Crystal  Symmetry  System  Theory  Remark  Result
Ti-on-Si substitution at the tetragonal-WSi2(110)/3C-SiC(111) coincidence interface, Si-terminated on the SiC side  -  one solute atom per 0.71 nm², matched at 4:9 surface cells, rotated by 0.2°, SiC strained by -1.7% and -2.5%  RPBE  the same calculation in r2SCAN missed its lab check; an idealized interface, with no sites tried inside the SiC  Rice-Wang ΔW_sep per solute, solute retained on the cleaved WSi2 surface (< 0 embrittling) 0.06 eV
(100) Rh2Si surface  Pnma  Co2Si-type structure, axes b < a < c, 16.4 Å slab, relaxed in the 1×1 cell, cut between atomic planes 0.72 Å apart, with Rh outermost on both sides, on one of the slab's two faces, for the Rh atom 1.05 Å below the outermost atom  r2SCAN meta-GGA  -  z − z_bulk (z along the outward surface normal) -0.32 Å; displacement parallel to the surface from the ideal bulk site 0.01 Å; net Bader charge -0.57 e; minimum Rh-Si distance 2.402 Å
HCOOH adsorbed on Ir(111) precovered with 1.2 (EtCp) per nm²  -  1.61 nm² cell  rev-vdW-DF2  -  shortest O–Ir bond length between adsorbate and surface 2.23 Å; longest O–C bond in the adsorbed species 1.30 Å; C-H bond length of the adsorbed species 1.10 Å; O-H bond length of the adsorbed species 1.03 Å
breaking of the Hf-O bond in a cluster model of HfO2, Hf(OH)F2-OHf(OH)3, on reaction with H3PO4 in the aqueous phase  -  3 further explicit waters, etchant at 1 mol/L, an alternative to the lowest path found, a path on which the metal first binds the new group  PBE0-D3(BJ)/SMD//B3LYP-D4  this method missed its lab check; the metal has fewer neighbors than in many solids, so may react far more easily than its film; the metal may hold too few waters; ωB97M-V's barriers on metals are below measured ones; forms with a further bridge, which can be much lower, were left out  effective activation Gibbs energy at 25 °C (maximum rise above the lowest preceding minimum, reactants included) 54.8 kJ mol⁻¹
monoclinic HfO2  -  La_Hf–Nb_Hf complex, charge +2, spin 1, about C1 symmetry, nucleus: La with 7 O at 2.31 to 2.43 Å, part of the defect, 4.3 Å from the atom with the most spin  r2SCAN on HSE06 geometries  the isotropic part lacks core polarization  A_iso(¹³⁹La) 76.7 MHz; b(¹³⁹La) (A∥ = a_iso + 2b) 18.9 MHz
a single Mo adatom at an A step (with a square microfacet) of Pt(111)  -  -  DFT (PBEsol)  the same calculation in r2SCAN+rVV10 missed its lab check on metal adatoms; the adatom is metastable, as it's lower once it enters or rearranges the surface; functionals disagree on its spin  adsorption energy of the adatom attached to the step from the lower terrace, free-atom reference (negative = bound) -6.832 eV
H-passivated Si(100)-2×1 surface made up of H–Si–Si–H dimers  -  band of the skeletal bend at Mo bonded to three N and Si (mixed with the motion of the slab's own bonds; the lower in wavenumber of 2 such; one mode per cell) at the reacting site after the step Si-H* + Mo(NtBu)2(NMe2)2 → Si-Mo(NtBu)2(NMe2)* + HNMe2, 1.2 nm² cell  r2SCAN+rVV10  the product may have lower forms; less sure, as it couples to atoms that were held  share of the assigned vibration in the band 23 %
In vacancy near the In-terminated InAs(001)/HfO2 interface  -  0.2 Å into the InAs from interface 2, the lower cation-terminated (001) face of InAs against HfO2, at a site bonded to 2 As + 3 O  HSE06 hybrid DFT  one site in one model; one charge is only metastable; includes a wider rearrangement of the stack; the defect moves or rebonds away from this site; not converged with the cell's size; this method missed its lab check  defect level above the InAs VBM for a change of charge from -2 to -3 with atoms frozen in the initial-state geometry 0.89 eV; E(q = -3, geometry of q = -2) − E(q = -3, relaxed geometry) 0.20 eV; defect level above the InAs VBM for a change of charge from -3 to -2 with atoms frozen in the initial-state geometry 0.41 eV; E(q = -2, geometry of q = -3) − E(q = -2, relaxed geometry) 0.28 eV; ΔQ (-2/-3) 6.0 amu^½ Å
the reaction CH2C(C)NCCHN* → CHC(C)NCCHN* + H* on Co/Si-terminated CoSi2(110)  -  -  r2SCAN+rVV10//rev-vdW-DF2  not checked against measurements  energy of reaction with all species adsorbed separately 0.18 eV
aqueous half-reaction [WOF5(OH)]²⁻ + H⁺ + e⁻ ⇌ [WOF5]²⁻ + H2O  -  -  r2SCAN-D4/SMD//B3LYP-D4 with no outer waters  the same calculation in ωB97M-V/SMD missed its lab check; the method's mean absolute error on like measurements is 0.26 V  standard redox potential (vs. SHE) -0.08 V
pristine (111) facet of Rh  -  ordered monolayer of the alkyne C20H38 (R-C≡CH → RCC* + ½ H2, R = octadecyl)  BEEF-vdW on rev-vdW-DF2 geometries  this kind of calculation missed its lab check  SAM packing density with the lowest energy per adsorbate (4.02 vs 4.6 vs 5.36) 5.36 molecules/nm²
amorphous indium zinc oxide with an atomic In:Zn ratio of 5:1  -  In atom (with a share of the trapped electrons; neighbours O at 2.17, 2.24, 2.25 and 2.26 Å; nearest metal In at 2.86 Å; 1.8 Å from the defect) at an O vacancy with one H 2.1 Å away (charge -1; as H on metal; the missing O was bonded to 3 In; the metals nearest to the vacant site are In at 1.7 Å, In at 1.8 Å, In at 2.2 Å, In at 3.6 Å and In at 3.9 Å)  r2SCAN meta-GGA  a learned potential made the glass; the structure isn't a minimum in HSE06; metals trap two of the electrons, and in HSE06 such forms are almost never as stable as charge +1  additional s electron count in the atom's sphere compared with its defect-free value 0.09
α-cristobalite SiO2(101) with 4.9 single silanols per nm²  -  band of the Si-O stretch of OH bonded to Si (mixed with the bend of OH bonded to Si; motion of the slab's own bonds; 5 modes per cell) at the reacting site before the step O-H* + SiH2I2 → O-SiH2I* + HI, 1.6 nm² cell  r2SCAN+rVV10  such values missed their lab check in r2SCAN+rVV10  ω_harm (lowest mode of the band) 891 cm^-1; highest harmonic normal-mode frequency within the band 957 cm^-1
amorphous Ga2O3  -  O atom (bonded to 3 Ga; 2.79 Å from the defect) at an O vacancy holding one H (charge +1; as H on metal; the missing O was bonded to 3 Ga; nearest metals Ga at 1.7 Å, Ga at 1.9 Å, Ga at 2.3 Å, Ga at 3.0 Å and Ga at 3.7 Å)  HSE06 on r2SCAN geometries  such values missed their lab check; a learned potential made the glass  ¹⁷O quadrupole coupling constant (C_Q) 5.04 MHz
cubic diamond (C)  -  Ge_C–V_C complex, charge +1, spin 1/2, about C2h symmetry, nucleus: C with 3 C at 1.51 to 1.53 Å and 1 Ge at 2.02 Å, with the most spin, mean of 2 alike  PBEsol on HSE06 geometries  -  carbon-13 contact hyperfine coupling 60.8 MHz; ¹³C anisotropic hyperfine parameter b (A∥ = a + 2b) 21.4 MHz; spin density integrated over the atom's Voronoi cell 0.185 electrons
orthorhombic Pca2₁ ZrO2  -  (101) film at -2% biaxial strain, uniform polarization reversal with the polar and spacer layers swapping roles  r2SCAN+rVV10  -  cell volume per cation at the saddle point 34.46 Å^3; theoretical energy band gap (at the transition state) 4.71 eV
bare Ge(100), with buckled dimers (p(2×2))  -  N atom (bonded to 2 C and Ti; one of 2 alike) of intact adsorbed Ti(NMe2)4, coverage 0.78 per nm²  PBEsol ΔSCF on r2SCAN+rVV10 geometries  not checked against measurements; less sure, as electrons probably drifted into a level that the hole pulls down  N 1s binding energy shift relative to N bonded to 2 C and Ti in gas-phase TDMAT 0.08 eV
amorphous InGaZnO4 generated with a cooling rate of 3 K/ps  -  O atom (bonded to 3 In and 1 Zn; 3.45 Å from the defect) at an O vacancy holding one H (charge +1; as H on metal; the missing O was bonded to 1 In, 1 Ga and 1 Zn; nearest metals Zn at 1.8 Å, In at 2.0 Å, Ga at 2.5 Å, Ga at 3.3 Å and In at 3.7 Å)  r2SCAN meta-GGA  such values missed their lab check; a learned potential made the glass  ¹⁷O quadrupole coupling constant (C_Q) 2.24 MHz; electric field gradient asymmetry parameter 0.81
interstitial hydrogen in amorphous indium tin zinc oxide (In:Sn:Zn = 3:1:2)  -  145-atom sample no. 5, Fermi level at the conduction band minimum, against ½H2  DD-PBE0  a learned potential made the glass; not checked against measurements  formation energy of the energetically most favourable site, charge +1 -1.21 eV; formation energy at the most stable site in charge state -1 (hydride only at charge -1) 0.88 eV
intermediate in the aqueous cleavage of the Si-O bond of Si(OH)3-OC(O)CH3 (a cluster model of deposited SiO2) by acid hydrolysis with H3O⁺  -  3 further explicit waters, etchant at 1 mol/L, associative path; at this point: adduct  ωB97M-V/SMD//B3LYP-D4  -  Wiberg bond index of the Si–O bond to the leaving group 0.38; IAO charge on the central Si atom 1.90 e; partial charge on the leaving oxygen from intrinsic atomic orbital analysis -0.57 e
ZrHfO4  Pc  Ta_Hf–V_Hf complex, polar orthorhombic phase, Hf and Zr in alternate (001) planes, charge -3, atom: O with 2 Zr at 2.05 to 2.10 Å and 1 Hf at 2.12 Å, 2.3 Å from the defect  HSE06 ΔSCF on r2SCAN geometries  such values missed their lab check  O 1s binding energy shift with respect to the corresponding site in the pristine bulk -1.26 eV; O 1s core-level shift with respect to the site-averaged pristine bulk value -1.03 eV
hydrogen-passivated germanium (110) surface outside the reaction site  -  reaction I* + H* → HI(g) (recombinative desorption) at two bonded surface atoms (Ge-I and Sn-H), 1.36 nm² cell  r2SCAN+rVV10  -  zero-point energy difference between transition state and initial state -0.06 eV; difference in zero-point energy between the separated products and the reactant state (products minus reactant) -0.06 eV
Ti2N  P4_2/mnm  Ga_N defect  RPBE on r2SCAN geometries  not checked against measurements  heat of solution of gallium (references: bulk Ga, N2) 6.05 eV
W  Im-3m  ordered alloy with Zr on 1 of 16 W sites, neutral W15Zr cell of symmetry Pm-3m, in tension along [100], other stresses relaxed  RPBE  not checked against measurements; earlier instabilities weren't tested  tensile σ_ideal (first true-stress peak) 26.4 GPa; engineering strain corresponding to the ideal tensile strength 15 %; ideal tensile strength change (σ_alloy − σ_host)/σ_host -3.6 %
gas-phase dissociative ionization e⁻ + TaCl3(OiPr)2 → TaCl2(OiPr)2 + Cl⁺ + 2 e⁻  -  -  B2GP-PLYP-D3(BJ)//ωB97X-D3(BJ)  not checked against measurements  Eth (thermochemical, 0 K) 17.22 eV
the reaction Co(iPr-dad)2(g) + 3/2 Al(CH3)2Cl(g) → CoAl(s) + 1/2 AlCl3(g) + 13/6 CH3CHCH2(g) + 5/2 C2H4(g) + 4 HCN(g) + 7/2 CH4(g)  -  iPr-dad: 1,4-diisopropyl-1,4-diazabutadiene  rev-vdW-DF2  this method missed its lab check, putting depositions too far uphill  reaction energy (electronic) 5.91 eV; thermodynamic driving force as ΔG of reaction at 200 °C, each gas at 1 bar -2.31 eV; thermodynamic driving force as ΔG of reaction at 300 °C, each gas at 1 bar -3.85 eV; thermodynamic driving force as ΔG of reaction at 400 °C, each gas at 1 bar -5.37 eV
4H-SiC  -  Sc_Si–Si_C complex, in its lowest form at each charge  HSE06 hybrid DFT  its two charges lie on unlike sites or axes; a charge isn't stable at this strain; not checked against measurements  defect level E(+1/0) − Ev, hydrostatic strain with ΔV/V₀ = -1.5% 1.018 eV; defect level E(+1/0) − Ev, hydrostatic strain with ΔV/V₀ = +1.5% 0.791 eV; (+1/0) charge transition level above the VBM at +2% biaxial strain in the (001) plane 0.006 eV; CTL (+1/0) from the valence band edge at +1% strain, [100] uniaxial loading, most favourable orientation 0.811 eV
a free-standing (0001) film of 6 cation layers cut from wurtzite (P63mc) AlN  -  2×2 cell, with 1 × (NH2⁻ added on the positive face and H⁺ added on the negative face) per 33 Å² cell  LDA on r2SCAN+rVV10 geometries  not checked against measurements; unsure, as the film's gap is nearly or fully closed in r2SCAN+rVV10; without spin, though a triplet is lower in r2SCAN+rVV10; includes the effect of the field from its faces' net charge; the bare film is only metastable; it may have no barrier to the lower form; only metastable  reaction energy ΔE per +/− charge pair deposited on the surfaces of the adsorbate-free slab, with NH3 as reactant (negative if downhill) -5.400 eV
reaction SiH3Cl* → SiH3* + Cl* on Si-terminated MnP-type RhSi(011) (axes b < a < c) precovered with 4.4 CH2CHCH2 per nm²  -  1.58 nm² cell  r2SCAN+rVV10//rev-vdW-DF2  the same calculation in rev-vdW-DF2 missed its lab check on clean surfaces' barriers; the layer rearranges into a higher form than its reference, and a lower one may exist; the path may rise further; only an estimate, as no saddle converged  reverse activation barrier from the separately adsorbed products 1.84 eV; ETS − E(gas-phase reactant) 0.95 eV
CuAl2  I4/mcm  free-standing 0.99 nm thick (110) film, 9 atomic layers, both faces Al-terminated and cut 1.35 Å above the next Al layer, with 4.9 Cl atoms/nm² adsorbed in an ordered layer on the top face, 300 K, current along [001]  RPBE on rescaled r2SCAN geometries  not checked against measurements  ballistic Landauer conductance per width 6.94 G₀/nm; G_ballistic/A 0.533 ×10¹⁵ S/m²; ballistic conductance per unit area relative to bulk 0.472; relative conductivity σ/σ_bulk (constant-τ approximation, same τ for both) 0.268; G_bal/G_bal,clean along the same crystal direction 0.591
the aqueous oxidation of the Ge-Ge bond of Ge(OH)3-GeH3 (a cluster model of germanium) by H2O2 with F⁻  -  3 further explicit waters, etchant at 1 mol/L, its parts already together, multistep oxidation  PBE0-D3(BJ)/SMD//B3LYP-D4  this method missed its lab check; ωB97M-V's barriers for Ge and SiGe are far above those from measured etch rates  effective activation Gibbs energy at 25 °C (maximum rise above the lowest preceding minimum, reactants included) 98.9 kJ mol⁻¹; per-bond log10 TST rate (rate in s⁻¹) for 1 M preassociated etchant at T = 25 °C -4.5
surface decomposition of CH2NH* to CHNH* + H* on the Al termination of Ni2Al3(10-11)  -  -  r2SCAN+rVV10//rev-vdW-DF2  not checked against measurements  energy of reaction with all species adsorbed separately -0.18 eV